When the fourth transition state in the aqueous cleavage of the Nb-N bond of NbO(OH)2-NHNbO(OH)2 (a cluster model of the oxidised surface of a nitride of Nb) by H3PO4 (3 further explicit waters, etchant at 1 mol/L, a path on which the metal first binds the new group; at this point: Nb-N breaks) is calculated with ωB97M-V/SMD//B3LYP-D4, the Nb-N Wiberg bond order (bond to the leaving group) is 0.06, the intrinsic atomic orbital charge on the central Nb is 1.84 e and the intrinsic atomic orbital charge on the leaving N is -0.90 e. We ran ωB97M-V/SMD//B3LYP-D4 on the first intermediate in the aqueous cleavage of the Nb-N bond of NbO(OH)2-NHNbO(OH)2 (a cluster model of the oxidised surface of a nitride of Nb) by H2O2 (keeping its O-O bond) (3 further explicit waters, etchant at 1 mol/L, a path on which the metal first binds the new group; at this point: with the bond whole and a new group other than water on the metal) and found that its Nb-N Wiberg bond order (bond to the leaving group) is 0.39, its intrinsic atomic orbital charge on the central Nb is 1.82 e and its intrinsic atomic orbital charge on the leaving N is -0.96 e.